| Compound | Space group | Functional | Result |
|---|---|---|---|
| monoclinic Y4AlGe4 | C2/m | DFT (r2SCAN) | average atomic basin volume of yttrium from Bader analysis 16.8 Å^3; average atomic basin volume of aluminum from Bader analysis 17.9 Å^3; average atomic basin volume of germanium from Bader analysis 28.1 Å^3 |
| rhombohedral La3As2 | R-3m | r2SCAN+rVV10 | average atomic basin volume of lanthanum from Bader analysis 31.5 Å^3; average atomic basin volume of arsenic from Bader analysis 35.2 Å^3 |
| tetragonal Sc2FeAl8 | P4/mmm | DFT (r2SCAN) | average atomic basin volume of scandium from Bader analysis 11.5 Å^3; average atomic basin volume of iron from Bader analysis 30.2 Å^3; average atomic basin volume of aluminum from Bader analysis 16.1 Å^3 |
| monoclinic Na4LiReO6 | C2/m | DFT (r2SCAN) | average atomic basin volume of sodium from Bader analysis 7.7 Å^3; average atomic basin volume of lithium from Bader analysis 3.5 Å^3; average atomic basin volume of rhenium from Bader analysis 8.6 Å^3; average atomic basin volume of oxygen from Bader analysis 15.5 Å^3 |
| monoclinic Y6Te3Se2S | C2/m | r2SCAN+rVV10 | average atomic basin volume of yttrium from Bader analysis 16.6 Å^3; average atomic basin volume of tellurium from Bader analysis 39.5 Å^3; average atomic basin volume of selenium from Bader analysis 31.5 Å^3; average atomic basin volume of sulfur from Bader analysis 28.3 Å^3 |
| Ru2Ir3 | P21/m | DFT (r2SCAN) | average atomic basin volume of ruthenium from Bader analysis 12.9 Å^3; average atomic basin volume of iridium from Bader analysis 14.6 Å^3 |
| trigonal Y2MgAu3 | P-3m1 | DFT (r2SCAN) | average atomic basin volume of yttrium from Bader analysis 14.9 Å^3; average atomic basin volume of magnesium from Bader analysis 6.9 Å^3; average atomic basin volume of gold from Bader analysis 30.7 Å^3 |
| tetragonal Ta5Si3 | - | DFT (r2SCAN) | average atomic basin volume of tantalum from Bader analysis 15.1 Å^3; average atomic basin volume of silicon from Bader analysis 17.0 Å^3 |
| orthorhombic BiIn3Te4 | Immm | r2SCAN+rVV10 | average atomic basin volume of bismuth from Bader analysis 28.0 Å^3; average atomic basin volume of indium from Bader analysis 23.9 Å^3; average atomic basin volume of tellurium from Bader analysis 37.0 Å^3 |
| orthorhombic SrGa2Te2Se2 | Cccm | r2SCAN+rVV10 | average atomic basin volume of strontium from Bader analysis 20.7 Å^3; average atomic basin volume of gallium from Bader analysis 15.3 Å^3; average atomic basin volume of tellurium from Bader analysis 41.8 Å^3; average atomic basin volume of selenium from Bader analysis 35.8 Å^3 |
| tribasic lead sulfate (Pb4O2(SO4)(OH)2) | - | r2SCAN+rVV10 | average atomic basin volume of lead from Bader analysis 24.1 Å^3; average atomic basin volume of hydrogen from Bader analysis 3.1 Å^3; average atomic basin volume of sulfur from Bader analysis 3.6 Å^3; average atomic basin volume of oxygen from Bader analysis 15.2 Å^3 |
| monoclinic Rb2PbAs2O7 | C2/c | DFT (r2SCAN) | average atomic basin volume of rubidium from Bader analysis 25.9 Å^3; average atomic basin volume of lead from Bader analysis 22.4 Å^3; average atomic basin volume of arsenic from Bader analysis 8.2 Å^3; average atomic basin volume of oxygen from Bader analysis 17.4 Å^3 |
| monoclinic La2Pd2Al3 | C2/m | DFT (r2SCAN) | average atomic basin volume of lanthanum from Bader analysis 24.2 Å^3; average atomic basin volume of palladium from Bader analysis 28.7 Å^3; average atomic basin volume of aluminum from Bader analysis 15.1 Å^3 |
| orthorhombic Sc3BC3 | Cmcm | DFT (r2SCAN) | average atomic basin volume of scandium from Bader analysis 9.8 Å^3; average atomic basin volume of boron from Bader analysis 4.7 Å^3; average atomic basin volume of carbon from Bader analysis 17.3 Å^3 |
| monoclinic Rh4Ir3Zn | C2/m | DFT (r2SCAN) | average atomic basin volume of rhodium from Bader analysis 13.7 Å^3; average atomic basin volume of iridium from Bader analysis 15.3 Å^3; average atomic basin volume of zinc from Bader analysis 10.1 Å^3 |
| monoclinic Tl2AgPbBr6 | P21/c | r2SCAN+rVV10 | average atomic basin volume of thallium from Bader analysis 31.2 Å^3; average atomic basin volume of silver from Bader analysis 18.1 Å^3; average atomic basin volume of lead from Bader analysis 22.6 Å^3; average atomic basin volume of bromine from Bader analysis 35.3 Å^3 |
| monoclinic MgMn2WO6 | P21/c | r2SCAN+U | average atomic basin volume of magnesium from Bader analysis 4.6 Å^3; average atomic basin volume of manganese from Bader analysis 10.0 Å^3; average atomic basin volume of tungsten from Bader analysis 8.3 Å^3; average atomic basin volume of oxygen from Bader analysis 12.4 Å^3 |
| ZrIrGe | Pnma | DFT (r2SCAN) | average atomic basin volume of zirconium from Bader analysis 13.6 Å^3; average atomic basin volume of iridium from Bader analysis 21.2 Å^3; average atomic basin volume of germanium from Bader analysis 15.5 Å^3 |
| La2Cu3AgGa4 | P-4m2 | DFT (r2SCAN) | average atomic basin volume of lanthanum from Bader analysis 22.2 Å^3; average atomic basin volume of copper from Bader analysis 17.1 Å^3; average atomic basin volume of silver from Bader analysis 20.9 Å^3; average atomic basin volume of gallium from Bader analysis 18.3 Å^3 |
| trigonal Bi4CdSe7 | P-3m1 | r2SCAN+rVV10 | average atomic basin volume of bismuth from Bader analysis 24.1 Å^3; average atomic basin volume of cadmium from Bader analysis 18.1 Å^3; average atomic basin volume of selenium from Bader analysis 31.6 Å^3 |
| hexagonal MnAuZn | P-62m | DFT (r2SCAN) | average atomic basin volume of manganese from Bader analysis 12.3 Å^3; average atomic basin volume of gold from Bader analysis 21.9 Å^3; average atomic basin volume of zinc from Bader analysis 13.6 Å^3 |
| La4BiSbS2 | P2/m | r2SCAN+rVV10 | average atomic basin volume of lanthanum from Bader analysis 23.9 Å^3; average atomic basin volume of bismuth from Bader analysis 43.2 Å^3; average atomic basin volume of antimony from Bader analysis 42.2 Å^3; average atomic basin volume of sulfur from Bader analysis 30.3 Å^3 |
| orthorhombic Ti2NbMn2 | Cmcm | DFT (r2SCAN) | average atomic basin volume of titanium from Bader analysis 11.2 Å^3; average atomic basin volume of niobium from Bader analysis 16.3 Å^3; average atomic basin volume of manganese from Bader analysis 16.3 Å^3 |
| vacancy-ordered double perovskite Rb2HfCl6 | - | r2SCAN+rVV10 | average atomic basin volume of rubidium from Bader analysis 27.5 Å^3; average atomic basin volume of hafnium from Bader analysis 11.2 Å^3; average atomic basin volume of chlorine from Bader analysis 30.9 Å^3 |